Within r²SCAN, Sc2NiRhIn4 in Amm2 is found to have an average volume per atom of 19.6 Å3/atom.

Within r2SCAN+U, KNaFeSi4O10 in P-1 is found to have a conduction-band effective mass of 0.54 m_0.

Mn2Ir5SiB2 in P4/mbm was studied in r²SCAN, where its Mn 3d projected DOS at the Fermi level (states/eV per Mn atom) equals 0.12, its Ir 5d projected DOS at the Fermi level (states/eV per Ir atom) equals 0.17, its Si 3p projected DOS at the Fermi level (states/eV per Si atom) equals 0.047 and its B 2p projected DOS at the Fermi level (states/eV per B atom) equals 0.071.

Ba2CaCr2F14 in P2/c was studied in r2SCAN+U, where its average QTAIM charge of Ba equals 1.76 e, its average QTAIM charge of Ca equals 1.70 e, its average QTAIM charge of Cr equals 2.32 e and its average QTAIM charge of F equals -0.70 e.

C12H14ClN4O7Re in P-1 was studied in r2SCAN+rVV10, where its formation energy from the elements equals -0.25 eV/atom.

Ba2Pt6ZnGe in C2/m was studied in r²SCAN, where its average volume per atom equals 21.9 Å3/atom.

Within r²SCAN, YSnO2N in P6_3cm is found to have an elastic stiffness constant C11 of 269 GPa, an elastic stiffness constant C12 of 124 GPa, an elastic stiffness constant C13 of 115 GPa, an elastic stiffness constant C33 of 291 GPa and an elastic stiffness constant C44 of 97.1 GPa.

Within r2SCAN+rVV10, KTlIn2I4 in P2/m is found to have a mean atoms-in-molecules (AIM) basin volume for K of 22.6 Å³, a mean atoms-in-molecules (AIM) basin volume for Tl of 34.0 Å³, a mean atoms-in-molecules (AIM) basin volume for In of 32.6 Å³ and a mean atoms-in-molecules (AIM) basin volume for I of 53.3 Å³.